{"compound": "bilayer model 2 of a-SiO2 on top of a-InGaZnO4", "system": "In atom (bonded to 5 O at 2.06 to 2.25 Å; 2.7 Å from the defect's centre; 0.3 Å into the amorphous InGaZnO4 from the interface) at an O vacancy with added H (charge +3; 0.4 Å into the amorphous InGaZnO4 from the interface) in a stack", "method": "PBEsol ΔSCF on HSE06 geometries", "remark": "atoms' shifts narrowly missed their lab check; one small model of the interface; includes a wider rearrangement of the stack; atoms move off their sites; the passivant doesn't stay bonded at the defect; a final state kept from drawing electrons into an empty level", "In 3d binding energy shift with respect to the same atom without the defect [eV]": 1.25, "ΔEB^initial(In 3d) vs. the same atom without the defect [eV]": 1.43, "In 3d ΔBE, final-state part (with defect minus without, same atom) [eV]": -0.18}
{"compound": "α-cristobalite SiO2(101) slab with single (Q3) silanols at a coverage of 4.9 nm⁻²", "system": "Mo atom (in C12H31MoN4; bonded to 4 N, and to O of the surface) of the adsorbed product of the step O-H* + Mo(NtBu)2(NMe2)2 → O-Mo(NtBu)(NHtBu)(NMe2)2*, θ = 0.61 nm⁻²", "method": "r2SCAN on r2SCAN+rVV10 geometries", "remark": "the product may have lower forms", "Q_Bader of Mo (ground state) [e]": 2.37, "net Bader charge of the core-ionized molybdenum atom, core-hole charge included [e]": 2.00, "adsorbate Bader electron gain in the core-hole state (overstates charge transfer)": 0.18}
{"compound": "gaseous FCN", "system": "name: cyanogen fluoride", "method": "ωB97M-V without VV10//ωB97X-D3(BJ)", "molecular dipole moment [D]": 2.28, "static isotropic electronic polarizability α_iso [Å³]": 2.74}
{"compound": "fluorinated monoclinic ZrO2(-111), with 18.0 F per nm²", "system": "etch step HBr(g) → Br (on 1 Zr) + H (on 1 O) (HBr splitting its H-Br bond, starting over Zr and O), computational cell spanning 1.33 nm² in the surface plane", "method": "HSE06-D3(BJ)//r2SCAN+rVV10", "remark": "the surface is metastable, as it has a lower form", "calculated HOMO–LUMO gap of the thin slab before the step, including surface states [eV]": 5.85, "energy of the highest occupied state of the initial slab, referenced to vacuum [eV]": -10.49, "lowest unoccupied level of the slab relative to the vacuum level before reaction [eV]": -4.64, "calculated thin-slab band gap including surface states at the transition state [eV]": 4.00}
{"compound": "OH⁻-induced splitting of Si(OSiH3)3-OSiH3 (SiO2 model cluster) at its Si–O bond under aqueous conditions", "system": "3 additional explicit H₂O, etchant at 1 mol L⁻¹, associative reaction path", "method": "PBE0-D3(BJ)/SMD//B3LYP-D4", "remark": "this method missed its lab check", "free energy of the pre-reaction complex with respect to the isolated reactants at 25 °C [kJ/mol]": 43.6, "first transition-state free energy referenced to the reactants at infinite separation (silicon–oxygen bond formation, 25 °C) [kJ/mol]": 63.3, "G(adduct intermediate) − G(separated reactants) at 25 °C [kJ/mol]": 13.2, "relative free energy of TS2 at 25 °C (Si-O cleavage, separated reactants taken as zero) [kJ/mol]": 36.2, "relative Gibbs energy of the post-reaction complex (25 °C, separated reactants as zero) [kJ/mol]": -9.8}
{"compound": "Ta(CH3O)3(ads) → Ta(CH3O)2(ads) + CH3O(ads) on ε-TaN(10-11) (N termination)", "method": "harmonic transition-state theory on optB88-vdW//rev-vdW-DF2", "remark": "the same calculation in rev-vdW-DF2 missed its lab check on barriers", "decadic logarithm of the forward rate coefficient in s⁻¹ at 200 °C": 6.4, "decadic logarithm of the forward rate coefficient in s⁻¹ at 300 °C": 7.5, "decadic logarithm of the forward rate coefficient in s⁻¹ at 400 °C": 8.4, "log₁₀(k_−1/s⁻¹), reverse step, per site with θ = 1 for each reacting adsorbate, T = 300 °C": 4.0}
{"compound": "amorphous ternary oxide containing gallium and zinc in a mole ratio of 5 to 1", "system": "O atom (bonded to 2 Ga and 2 Zn; 3.01 Å from the defect) at interstitial H (charge +1; as a hydroxyl; nearest metals Zn at 2.4 Å, Ga at 2.6 Å, Ga at 2.6 Å, Zn at 2.8 Å and Zn at 2.8 Å)", "method": "r2SCAN", "remark": "not checked against measurements; a learned potential made the glass; without the cell's charged background, about 0.2 eV higher per unit of positive charge; with the core hole its sign may differ", "O 1s binding energy shift in the initial-state approximation, relative to the O mean in the pristine film [eV]": 0.61, "initial-state O 1s core-level shift (CLS) from the same atom's binding energy in the pristine structure [eV]": 0.16}
{"compound": "zinc-blende SiGe", "system": "H interstitial, an ordered alloy, charge -1, atom: Si with 1 H at 1.61 Å and 4 Ge at 2.38 to 2.63 Å, 1.6 Å from the defect", "method": "r2SCAN ΔSCF", "remark": "such values missed their lab check; one k-point can split like atoms by about 0.3 eV; the frozen core may make Si's shifts 10 to 20% too large; it gave Si-H's shift the wrong sign", "Si 2p core-electron binding energy shift (ΔCEBE) relative to the pristine lattice [eV]": -0.47}
{"compound": "NH2/NH-terminated β-Si3N4(0001) with 6.0 NH2 nm⁻² and 6.0 NH nm⁻²", "system": "C atom (in C2H6Ga; bonded to 3 H and Ga; one of 2 alike) of the adsorbed product of the step N-H* + GaMe3 → N-GaMe2* + CH4, θ = 0.67 nm⁻²", "method": "PBEsol ΔSCF on r2SCAN+rVV10 geometries", "remark": "its lab check passed, but had no case like this; the product may have lower forms", "C 1s binding energy (referenced to the vacuum level of the adsorbate-free surface, calibrated to one measured line) [eV]": 288.52}
{"compound": "Ru monomer on W(110) with a quarter of the first-layer atoms replaced by Sn", "method": "r2SCAN+rVV10", "remark": "this method missed its lab check on metal adatoms; the added element's arrangement is assumed", "energy of adsorption from the free atom (negative for stable adsorption) [eV]": -5.681}
{"compound": "third intermediate in the aqueous cleavage of the In-P bond of In(OH)2(H2O)-PH2 (a cluster model of InP) by acetic acid", "system": "3 further explicit waters, etchant at 1 mol/L, a path on which the metal first binds the new group; at this point: with the bond whole and a new group other than water on the metal", "method": "ωB97M-V/SMD//B3LYP-D4", "In-P Wiberg bond order (bond to the leaving group)": 0.45, "IAO charge on the central In atom [e]": 1.45, "q_IAO(leaving P) [e]": 0.20}
{"compound": "gas-phase dissociation AlMe3(PH3) → AlMe2(PH3) + CH3", "method": "B2GP-PLYP-D3(BJ)//ωB97X-D3(BJ)", "remark": "not checked against measurements", "dissociation energy at 0 K [eV]": 3.49}
{"compound": "interstitial O in amorphous InGaZnO4 of low density (4.75 g/cm³)", "system": "at a site where it rests at charge 0 as a peroxide ion, with O bonded to Ga at 1.90 Å, Ga at 1.95 Å, and O bonded to Zn at 2.07 Å, In at 2.33 Å", "method": "HSE06", "remark": "a learned potential made the glass; not checked against measurements, and a related check on crystals missed; the RPA puts such levels lower in energy; one site in one model", "E_CBM - E(0/2-) [eV]": 1.06}
{"compound": "gas-phase reaction e + InCl2(AsH3) → AsH3⁺ + InCl2 + 2e", "method": "ωB97M-V//ωB97X-D3(BJ)", "remark": "not checked against measurements", "thermochemical onset at 0 K [eV]": 10.06}
{"compound": "reaction MoHCp2* → MoH(Cp)* + (Cp)* on Mo/N-terminated β-Mo2N(001)", "method": "rev-vdW-DF2", "remark": "this method missed its lab check; no saddle, as the path falls straight to the products", "energy of the highest point on the proposed path relative to the adsorbed reactant [eV]": 0.00}
{"compound": "ZrIr", "space_group": "Cmcm", "method": "PBEsol", "remark": "not checked against measurements", "ρλ along the a axis at constant λ [×10⁻¹⁶ Ω m²]": 9.53, "ρ₀λ product along b (constant mean free path approximation) [×10⁻¹⁶ Ω m²]": 40.9, "ρ₀λ product along c (constant mean free path approximation) [×10⁻¹⁶ Ω m²]": 19.7, "direction-averaged ρ₀λ product (constant mean free path approximation) [×10⁻¹⁶ Ω m²]": 16.7}